{"formula": "Zr2Ti3N5", "sg": "R-3m, rhombohedral", "case": "pressurized to 3 GPa", "xc": "DFT (PBEsol)", "density of states within about 0.2 eV of the Fermi level [states/eV per atom]": 0.385}
{"formula": "Pd3AuCu4", "sg": "Pmm2", "case": "-1% uniaxial strain along [001]", "xc": "DFT (PBEsol)", "remark": "doubtful: the k-mesh, or the interpolation on it, may be too coarse", "density of states within about 0.2 eV of the Fermi level [states/eV per atom]": 0.414}
{"formula": "Hf2Ti3N5", "sg": "C2/m, monoclinic", "case": "biaxially strained by +2% in the (001) plane, cell otherwise fixed", "xc": "r2SCAN meta-GGA", "density of states within about 0.2 eV of the Fermi level [states/eV per atom]": 0.420, "energy relative to the unstrained cell [meV/atom]": 16.22, "mean in-plane stress, positive in tension [GPa]": 12.27}
{"formula": "CuAl3", "sg": "P4/mmm", "xc": "rSCAN", "density of states within about 0.2 eV of the Fermi level [states/eV per atom]": 0.278, "mean Fermi velocity [10⁵ m/s]": 11.69}
{"formula": "SnCuO2", "sg": "P4mm, tetragonal", "xc": "r2SCAN+rVV10", "density of states within about 0.2 eV of the Fermi level [states/eV per atom]": 0.333, "mean Fermi velocity [10⁵ m/s]": 4.011}
{"formula": "MoNiSi2", "sg": "P4/mmm, tetragonal", "xc": "DFT (PBEsol)", "density of states within about 0.2 eV of the Fermi level [states/eV per atom]": 0.374, "mean Fermi velocity [10⁵ m/s]": 5.079}
{"formula": "Mo2Ru2CN3", "sg": "P3m1, trigonal", "xc": "DFT-LDA", "density of states within about 0.2 eV of the Fermi level [states/eV per atom]": 0.832}
{"formula": "Ni5AuSn2", "sg": "Amm2, orthorhombic", "xc": "DFT (PBEsol)", "density of states within about 0.2 eV of the Fermi level [states/eV per atom]": 0.609}
{"formula": "MnFePtNi", "sg": "Pmmm, orthorhombic", "xc": "TPSS", "remark": "not the ground state", "density of states within about 0.2 eV of the Fermi level [states/eV per atom]": 1.018, "mean Fermi velocity [10⁵ m/s]": 3.174, "spin polarisation near the Fermi level [%]": 23.76, "largest spin moment on one atom [μB]": 2.837}
{"formula": "antiperovskite Fe3PdN", "xc": "LAK", "density of states within about 0.2 eV of the Fermi level [states/eV per atom]": 0.560, "spin polarisation near the Fermi level [%]": -87.70, "largest spin moment on one atom [μB]": 3.017}
{"formula": "Nb2CuAl", "sg": "Pmmm, orthorhombic", "xc": "LAK", "density of states within about 0.2 eV of the Fermi level [states/eV per atom]": 0.541}
{"formula": "TaSn", "sg": "P63/mmc, hexagonal", "xc": "DFT (PBEsol)", "density of states within about 0.2 eV of the Fermi level [states/eV per atom]": 0.962}
{"formula": "rock salt lanthanum monoselenide", "xc": "DFT (PBEsol)", "density of states within about 0.2 eV of the Fermi level [states/eV per atom]": 0.584, "mean Fermi velocity [10⁵ m/s]": 7.019}
{"formula": "AuInSSe", "sg": "P3m1", "xc": "DFT-LDA", "remark": "doubtful: the k-mesh, or the interpolation on it, may be too coarse", "density of states within about 0.2 eV of the Fermi level [states/eV per atom]": 0.236}
{"formula": "FePt2Ni", "sg": "P4/mmm, tetragonal", "case": "+1% (110) biaxial strain", "xc": "DFT (PBE)", "density of states within about 0.2 eV of the Fermi level [states/eV per atom]": 0.865, "spin polarisation near the Fermi level [%]": -54.54, "largest spin moment on one atom [μB]": 3.199, "energy relative to the unstrained cell [meV/atom]": 3.218, "mean in-plane stress, positive in tension [GPa]": 3.757}
{"formula": "W3Ge2Si4", "sg": "Fmm2", "case": "+1.6% biaxial strain in the (010) plane, other dimensions held", "xc": "r2SCAN meta-GGA", "remark": "doubtful", "density of states within about 0.2 eV of the Fermi level [states/eV per atom]": 0.103}